* a-InGaZnO4 obtained at a quenching rate of 270 K ps⁻¹, Zn atom (neighbours O at 1.88, 1.95 and 1.97 Å; nearest metal Ga at 2.98 Å; 1.95 Å from the defect) at an O vacancy (charge +1; the missing O was bonded to 2 In and 1 Zn; nearest metals Zn at 1.9 Å, In at 2.2 Å, In at 2.5 Å, Zn at 2.8 Å and Zn at 3.1 Å): LAK on r2SCAN geometries (remark: not checked against measurements; a learned potential made the glass; the isotropic part lacks core polarization; this form is never the stable one in HSE06) ⁶⁷Zn isotropic hyperfine parameter A_iso 113 MHz, ⁶⁷Zn hyperfine tensor eigenvalue closest to zero 105 MHz, intermediate-magnitude principal component of the zinc-67 hyperfine interaction 106 MHz, ⁶⁷Zn hyperfine principal value (largest in magnitude) 127 MHz